## Sc3Ga2N5 in I-4m2
LDA results
calculated band gap E$_g$: 2.00 eV

## rhombohedral Y$_3$ScO$_6$ in No. 146
HSE results
calculated band gap E$_g$: 6.26 eV

## hexagonal CoNiAg$_2$ in No. 187
r²SCAN results
volume: 14.2 Å³/atom

## MgCdZnHgTe4 in Pmm2
HSE results
calculated band gap E$_g$: 1.55 eV

## inverse spinel Mg$_2$TiO$_4$ in No. 74, -3% biaxial strain in the (010) plane
GGA-PBEsol results
remark: doubtful
hole effective mass (harmonic mean over directions): 1.583 mₑ

## tetragonal Fe$_3$Pt$_2$Ni$_3$ in No. 115
r²SCAN results
E$_f$: -0.22 eV per atom

## tetragonal Sc$_5$PdZn$_4$ in No. 123
HSE results
calculated band gap E$_g$: 0.00 eV

## tetragonal Lu$_3$PdNi$_2$ in No. 123, +1% biaxial strain in the (100) plane
GGA-PBEsol results
calculated band gap E$_g$: 0.00 eV

## orthorhombic YVIr$_2$Sb$_2$ in No. 31
HSE results
calculated band gap E$_g$: 1.17 eV

## Ni2AuSn in F-43m
WC results
density of states within about 0.2 eV of the Fermi energy: 0.608 states/eV per atom
average v$_F$: 5.922 10⁵ m/s

## monoclinic AgI$_4$ in No. 12
r2SCAN+D3(BJ) results
average of the 2 shortest interatomic distances from the I site: 2.853 Å

## trigonal In$_3$Y$_4$BN$_8$ in No. 156, at 2.5 GPa
HSE results
calculated min. direct gap: 1.123 eV

## monoclinic In$_5$Ga$_3$S$_8$ in No. 6
SCAN results
calculated min. direct gap: 1.836 eV

## trigonal Co$_5$Ni$_2$Si$_2$Ge$_2$ in No. 156
revTPSS results
density of states within about 0.4 eV of the Fermi energy: 0.806 states/eV per atom
spin polarization near E$_F$: -22.90 %
maximum spin magnetic moment on a single atom: 1.165 μ_B

## hexagonal Ta$_6$NiAs$_2$ in No. 189
r²SCAN results
remark: doubtful: it includes the strain energy of another functional's geometry
E$_f$: -0.30 eV per atom

## cubic NbCu$_2$ in No. 227
r2SCAN-L results
remark: doubtful: the cell isn't fully relaxed
density of states within about 0.2 eV of the Fermi energy: 0.865 states/eV per atom
spin polarization near E$_F$: -11.26 %
maximum spin magnetic moment on a single atom: 0.746 μ_B